At the PBE level, an atomically thin sheet of MoReS4 (+2% biaxial strain in its plane) shows an average nearest-neighbour interatomic distance of 2.397 Å, an out-of-plane distance between the outermost atoms of 3.152 Å, a shortest center-to-vertex distance in the S coordination polyhedron of 2.384 Å and a longest S–neighbour distance in the first coordination sphere of 2.472 Å.
According to PBEsol, Zr3O in P6322 (-1.5% uniaxial strain along [11-20], other dimensions held) has an average nearest-neighbour interatomic distance of 2.235 Å, a shortest center-to-vertex distance in the Zr coordination polyhedron of 2.231 Å and a longest Zr–neighbour distance in the first coordination sphere of 2.249 Å.
At the PBE level, GdInO3 in C2/m (on the lattice of GdGaO3) shows an average nearest-neighbour interatomic distance of 2.110 Å and a mean bond length between the In site and its 4 nearest neighbours of 2.121 Å.
At the PBE level, SbP4TaO10 in Pc (-1.5% biaxial strain in the (010) plane, other dimensions held) shows an average nearest-neighbour interatomic distance of 1.676 Å, a shortest center-to-vertex distance in the O coordination polyhedron of 1.589 Å and a longest O–neighbour distance in the first coordination sphere of 2.044 Å.
According to LDA, an atomically thin sheet of HfZrN2Br2 (+1.5% uniaxial strain in its plane, at right angles to a shortest lattice vector) has an average nearest-neighbour interatomic distance of 2.348 Å, an out-of-plane distance between the outermost atoms of 6.429 Å, a shortest center-to-vertex distance in the Br coordination polyhedron of 2.823 Å, a longest Br–neighbour distance in the first coordination sphere of 3.169 Å and a resulting in-plane strain in the transverse direction of -0.613 %.
According to r²SCAN, PbCdSe2 in I4/mcm (on the lattice of PbCdTe2) has an average nearest-neighbour interatomic distance of 2.954 Å and a mean bond length between the Se site and its 2 nearest neighbours of 2.767 Å.
At the PBE level, Hf2CSi in R-3m (on the lattice of Ta2CSi) shows an average nearest-neighbour interatomic distance of 2.346 Å and a mean bond length between the Hf site and its 3 nearest neighbours of 2.220 Å.
According to LDA, AgAl in P-6m2 (+1.6% biaxial strain in the (0001) plane, other dimensions held) has an average nearest-neighbour interatomic distance of 2.754 Å, a shortest center-to-vertex distance in the Ag coordination polyhedron of 2.754 Å and a longest Ag–neighbour distance in the first coordination sphere of 2.944 Å.
At the PBE level, MnP-type PdGe (+3.6% shear strain between [100] and [001]) shows an average nearest-neighbour interatomic distance of 2.521 Å, a shortest center-to-vertex distance in the Pd coordination polyhedron of 2.489 Å and a longest Pd–neighbour distance in the first coordination sphere of 3.066 Å.
According to PBEsol, Cs2AgTaS4 in Fddd (+3% uniaxial strain along [100], other dimensions held) has an average nearest-neighbour interatomic distance of 2.646 Å, a shortest center-to-vertex distance in the S coordination polyhedron of 2.289 Å and a longest S–neighbour distance in the first coordination sphere of 2.543 Å.
At the r²SCAN level, TaTiCN in P4/mmm (+3.6% shear strain between [001] and [100]) shows an average nearest-neighbour interatomic distance of 2.179 Å, a shortest center-to-vertex distance in the C coordination polyhedron of 2.179 Å and a longest C–neighbour distance in the first coordination sphere of 2.189 Å.
According to PBE+D3(BJ), MoSSe in P-6m2 (+5.4% shear strain between [1-100] and [11-20]) has an average nearest-neighbour interatomic distance of 2.445 Å, a shortest center-to-vertex distance in the Mo coordination polyhedron of 2.392 Å and a longest Mo–neighbour distance in the first coordination sphere of 2.534 Å.
According to PBE+D3(BJ), As2Te2Se in R3m (on the lattice of As2Te2S) has an average nearest-neighbour interatomic distance of 2.757 Å and a mean bond length between the Se site and its 3 nearest neighbours of 2.676 Å.
According to PBEsol, SnGe2SeTe2 in P3m1 (+1.5% biaxial strain in the (0001) plane, other dimensions held) has an average nearest-neighbour interatomic distance of 2.859 Å, a shortest center-to-vertex distance in the Te coordination polyhedron of 2.860 Å and a longest Te–neighbour distance in the first coordination sphere of 3.139 Å.
At the PBEsol level, Sr2HfNbO6 in P4/mmm (on the lattice of Sr2TiNbO6) shows an average nearest-neighbour interatomic distance of 2.132 Å and a mean bond length between the Hf site and its 6 nearest neighbours of 1.991 Å.
According to PBE+D3(BJ), NbSnS2Se2 in P2/m (-2.4% biaxial strain in the (100) plane, other dimensions held) has an average nearest-neighbour interatomic distance of 2.521 Å, a shortest center-to-vertex distance in the Sn coordination polyhedron of 2.579 Å and a longest Sn–neighbour distance in the first coordination sphere of 2.712 Å.
According to PBEsol, K2MnS2 in Ibam (+1.6% uniaxial strain along [100], other dimensions held) has an average nearest-neighbour interatomic distance of 2.707 Å, a shortest center-to-vertex distance in the S coordination polyhedron of 2.410 Å and a longest S–neighbour distance in the first coordination sphere of 2.410 Å.
According to PBEsol, Ba2SnPbO6 in Fm-3m (+1.6% biaxial strain in the (110) plane, other dimensions held) has an average nearest-neighbour interatomic distance of 2.262 Å, a shortest center-to-vertex distance in the O coordination polyhedron of 2.069 Å and a longest O–neighbour distance in the first coordination sphere of 2.185 Å.
According to PBE+D3(BJ), VHfTaS6 in P3m1 (+2% uniaxial strain along [1-100], other dimensions held) has an average nearest-neighbour interatomic distance of 2.456 Å, a shortest center-to-vertex distance in the V coordination polyhedron of 2.388 Å and a longest V–neighbour distance in the first coordination sphere of 2.412 Å.
At the LDA level, MnFeCoSi in F-43m (on the lattice of RuFeCoSi) shows an average nearest-neighbour interatomic distance of 2.453 Å and a mean bond length between the Mn site and its 8 nearest neighbours of 2.453 Å.
At the r²SCAN level, Pb2CaMoO6 in Fm-3m (on the lattice of Ba2CaMoO6) shows an average nearest-neighbour interatomic distance of 2.169 Å and a mean bond length between the Pb site and its 12 nearest neighbours of 2.976 Å.
According to PBEsol, an atomically thin sheet of HfSe2 (on the lattice of HfS2) has an average nearest-neighbour interatomic distance of 2.638 Å, an out-of-plane distance between the outermost atoms of 3.249 Å and a mean bond length between the Se site and its 3 nearest neighbours of 2.638 Å.
According to PBE, In3Ga3As5Sb in Pm (+0.75% shear strain between [001] and [010]) has an average nearest-neighbour interatomic distance of 2.569 Å, a shortest center-to-vertex distance in the Ga coordination polyhedron of 2.502 Å and a longest Ga–neighbour distance in the first coordination sphere of 2.641 Å.
According to r²SCAN, Ge3Si7 in Imm2 (+3% biaxial strain in the (001) plane, other dimensions held) has an average nearest-neighbour interatomic distance of 2.411 Å, a shortest center-to-vertex distance in the Ge coordination polyhedron of 2.443 Å and a longest Ge–neighbour distance in the first coordination sphere of 2.456 Å.